{"compound": "W5Au3", "space_group": "Im-3m", "method": "WC", "remark": "doubtful: it includes the strain energy of another functional's geometry", "mixing energy relative to W and Au in the Im-3m structure [meV per atom]": 599.4}
{"compound": "WAu", "space_group": "Pm-3m", "method": "PET-OMat-S (machine-learned potential)", "mixing energy relative to W and Au in the Im-3m structure [meV per atom]": 797.7}
{"compound": "W3Au5", "space_group": "Im-3m, No. 229", "method": "WC", "remark": "doubtful: it includes the strain energy of another functional's geometry", "mixing energy relative to W and Au in the Im-3m structure [meV per atom]": 684.1}